Formula & Space group & System & Theory & Remark & Result \\
\hline
SnGeTe$_{2}$ & No. 62 & Ge vacancy, in the growth regime where the defect forms most readily & r2SCAN+rVV10 with HSE06 band edges & - & defect formation energy of the 0 charge state for E$_{F}$ at the valence band edge 0.21 eV; defect formation energy of the -1 charge state for E$_{F}$ at the valence band edge 0.22 eV; defect formation energy of the -2 charge state for E$_{F}$ at the valence band edge 0.27 eV \\
PtSnTe & Pca21 & Te vacancy, in the growth that favours it most & r2SCAN with HSE06 band edges & - & defect formation energy of the +2 charge state for E$_{F}$ at the valence band edge 1.60 eV; defect formation energy of the +1 charge state for E$_{F}$ at the valence band edge 1.74 eV; defect formation energy of the 0 charge state for E$_{F}$ at the valence band edge 1.90 eV \\
α-Bi$_{2}$Se$_{3}$ & - & H at an interstitial site, in the growth regime where the defect forms most readily & r2SCAN+rVV10 with HSE06 band edges & - & defect formation energy of the +1 charge state for E$_{F}$ at the valence band edge 0.71 eV; defect formation energy of the 0 charge state for E$_{F}$ at the valence band edge 1.53 eV; defect formation energy of the -1 charge state for E$_{F}$ at the valence band edge 2.46 eV \\
RuAl2 & Fddd & Ga on Al's site, in the growth that favours it most & r2SCAN with HSE06 band edges & - & defect formation energy of the 0 charge state for E$_{F}$ at the valence band edge -0.02 eV \\
Ba$_{13}$Sn$_{8}$Si$_{6}$As$_{22}$ & No. 121 & C replacing As, 8g site at (0.19, 0, 0.5), under growth conditions most favorable to the defect & r2SCAN+rVV10 with HSE06 band edges & further charges may be stable & defect formation energy of the 0 charge state for E$_{F}$ at the valence band edge 3.14 eV; defect formation energy of the -1 charge state for E$_{F}$ at the valence band edge 3.20 eV \\
YAl$_{7}$N$_{8}$ & No. 8 & H at an interstitial site, in the growth regime where the defect forms most readily & r2SCAN with HSE06 band edges & - & defect formation energy of the +1 charge state for E$_{F}$ at the valence band edge -1.08 eV; defect formation energy of the -1 charge state for E$_{F}$ at the valence band edge 5.06 eV \\
M'-type YTaO$_{4}$ & - & native Ta interstitial, in the growth regime where the defect forms most readily & r2SCAN with HSE06 band edges & - & defect formation energy of the -1 charge state for E$_{F}$ at the valence band edge 9.61 eV \\
Ba$_{2}$SeS & No. 166 & Eu replacing Ba, in the growth regime where the defect forms most readily & r2SCAN+rVV10 with HSE06 band edges & - & defect formation energy of the +2 charge state for E$_{F}$ at the valence band edge -0.55 eV; defect formation energy of the +1 charge state for E$_{F}$ at the valence band edge -0.89 eV; defect formation energy of the 0 charge state for E$_{F}$ at the valence band edge 0.20 eV \\